Calculated properties

| compound | symmetry | case | method | remark | surface energy per unit area [J/m2] |
|---|---|---|---|---|---|
| orthorhombic In3PAs2 | Imm2, No. 44 | (100) surface plane, 6.4 Å film | DFT (PBEsol) | - | 0.63 |
| trigonal SrMgAg2Zn2 | P-3m1, No. 164 | (10-10) surface plane, 11.7 Å film | PET-MAD-S 1.6 (machine-learned potential) | - | 0.99 |
| GdPdTl | P-62m | (10-10) surface, 20.0 Å film | CHGNet 0.3.0 (machine-learned potential) | - | 0.54 |
| MoNi2 | P6/mmm | (10-11) surface, 10.2 Å film | EAM (force field) | - | 1.81 |
| Os2B3 | P63/mmc | (10-10) surface, 7.6 Å film | r2SCAN meta-GGA | - | 2.73 |
| hexagonal CaYPd4Al2 | P-6m2, No. 187 | (11-20) surface plane, 10.8 Å film | SevenNet-0 (machine-learned potential) | - | 1.04 |
| orthorhombic TiPdAu2 | Pmmn, No. 59 | (100) surface plane, 7.0 Å film | DFT (PBEsol) | - | 1.52 |
| orthorhombic Zr3CoSi2 | Pnma, No. 62 | (001) surface plane, 10.3 Å film | r2SCAN meta-GGA | - | 1.91 |
| orthorhombic Sr2Si | Pnma, No. 62 | (110) surface plane, 4.3 Å film | DFT (PBEsol) | - | 0.55 |
| cubic Li2CaGe | Fm-3m, No. 225 | (110) surface plane, 6.9 Å film | HSE06 hybrid DFT | doubtful: it includes the strain energy of another functional's geometry | 0.84 |
| trigonal CsScGeBr6 | P312, No. 149 | (11-20) surface plane, 10.5 Å film | DFT (PBEsol) | - | 0.15 |
| monoclinic Ga6P5Sb | Cm, No. 8 | (010) surface plane, 17.6 Å film | DFT (PBEsol) | - | 0.91 |
| tetragonal NaPrO2 | I41/amd, No. 141 | (001) surface plane, 5.4 Å film | r2SCAN meta-GGA | - | 0.40 |
| double perovskite MgLa2ZrO6 | - | (010) surface plane, 11.5 Å film | TM | doubtful: it includes the strain energy of another functional's geometry | 1.34 |
| rhombohedral KLi2AsBr6 | R-3, No. 148 | (10-10) surface plane, 7.7 Å film | r2SCAN meta-GGA | doubtful: it includes the strain energy of another functional's geometry | 0.17 |
| monoclinic Y4PdNi | C2/c, No. 15 | (001) surface plane, 5.1 Å film | DFT (PBEsol) | - | 1.02 |
| orthorhombic WNi2 | Immm, No. 71 | (110) surface plane, 8.5 Å film | DFT (PBEsol) | - | 2.71 |
| tetragonal LaRu2GeSi | I4mm, No. 107 | (100) surface plane, 8.5 Å film | optPBE-vdW | doubtful: it includes the strain energy of another functional's geometry | 1.90 |
| HfZrPd4In2 | P-6m2 | (11-20) surface, 4.5 Å film | HSE06 hybrid DFT | doubtful: it includes the strain energy of another functional's geometry | 1.40 |
| VNiGe | P21/m | (001) surface, 20.1 Å film | TM | doubtful: it includes the strain energy of another functional's geometry | 3.20 |
| monoclinic Pb3SnS4 | P21/m, No. 11 | (010) surface plane, 10.3 Å film | HSE06 hybrid DFT | - | 0.30 |
| tetragonal CaLa4Y | P4/mmm, No. 123 | (110) surface plane, 10.4 Å film | HSE06 hybrid DFT | doubtful: it includes the strain energy of another functional's geometry | 0.72 |
| trigonal Ni3Cu5In4 | P-3m1, No. 164 | (10-10) surface plane, 3.7 Å film | DFT (PBEsol) | - | 1.35 |
| tetragonal Hf3Fe2In | P4/mmm, No. 123 | (101) surface plane, 11.7 Å film | DFT (PBEsol) | - | 2.18 |
| orthorhombic In3P2As | Pmn21, No. 31 | (100) surface plane, 8.4 Å film | MACE-MPA-0 (machine-learned potential) | - | 0.51 |
| monoclinic Ca3Ni2Sn4 | C2/m, No. 12 | (010) surface plane, 4.6 Å film | BEEF-vdW | doubtful: it includes the strain energy of another functional's geometry | 0.77 |
| tetragonal B2NP | P-4m2, No. 115 | (100) surface plane, 10.1 Å film | DFT-LDA | doubtful: it includes the strain energy of another functional's geometry | 1.50 |
| cubic Ba2SrSeO6 | Fm-3m, No. 225 | (110) surface plane, 11.8 Å film | r2SCAN meta-GGA | - | 1.19 |
| CaRuRhC2 | I-4m2 | (100) surface, 11.1 Å film | DFT (PBEsol) | - | 1.62 |
| orthorhombic PtTe5 | Cmmm, No. 65 | (100) surface plane, 4.1 Å film | DFT (PBEsol) | - | 0.44 |
| Cu2InAlTe4 | I-4 | (100) surface, 12.2 Å film | PBEsol+D3(BJ) | doubtful: it includes the strain energy of another functional's geometry | 0.88 |
| hexagonal ScPt3Al2 | P63/mmc, No. 194 | (10-10) surface plane, 3.7 Å film | DFT-LDA | doubtful: it includes the strain energy of another functional's geometry | 2.29 |